Simulation summary

## ordered GaP0.25Sb0.75 (Cm, #8), biaxial ε∥ = -2.4%, (001) plane
MGGAC results
calculated min. direct gap: 0.440 eV

## AgAlSnTe4 (silver aluminum tin telluride) (I-4, #82)
DFT (r2SCAN) results
calculated min. direct gap: 1.214 eV